Simulation summary

crystal; space group; case; method; remark; result
BN; F-43m; recoiling B atom, bonded to 4 N, 184-atom cell at 0 K, kicked along [-1 0.15 0.55], 46° from pointing at a bonded neighbour, on a line that passes 0.7 Å from the N atom 2.9 Å ahead; r²SCAN molecular dynamics; not checked against measurements; "stored energy E_stored of the relaxed displacement damage from a primary knock-on atom of 97.2 eV 15.45 eV; stored energy E_stored of the relaxed displacement damage from a primary knock-on atom of 106 eV 15.45 eV"
substrate-free Hf₀.₅Zr₀.₅O₂ film with a thickness of 6 cation layers, cut parallel to the (001) plane of the polar Pca21 crystal; -; polar axis c, Hf and Zr in alternate planes, with 1 × (O replaced by N on the positive face and H⁺ added on the negative face) per 26 Å² cell; r²SCAN+rVV10; "not checked against measurements; sensitive to the arrangement of H"; electron potential energy in vacuum outside the positive polar surface minus that outside the negative one 1.36 eV
rutile TiO2; P42/mnm; Co on Ti's site, net spin 2 μB at charge +1 and 1 μB at charge 0; DFT (r2SCAN); "one charge is never the lowest (negative U); the same atoms are lower as another defect; one charge would lose its carrier to a band; depends on the cell's size; the host also self-traps holes; from an extrapolated curve; such barriers missed their lab check, and real ones can be far lower"; "classical hole capture barrier at charge 0 from the configuration coordinate diagram 0.18 eV; non-radiative hole-capture barrier by Marcus theory, starting from charge state 0 0.18 eV"
reaction Al(CH3CH(CH2)CH3)3I* → Al(CH3CH(CH2)CH3)3* + I* on Al/Cu-terminated θ-CuAl2(101); -; -; r²SCAN+rVV10//rev-vdW-DF2; "the same calculation in rev-vdW-DF2 missed its lab check; no saddle was found on the path"; activation energy along the proposed path, from the adsorbed reactant 0.16 eV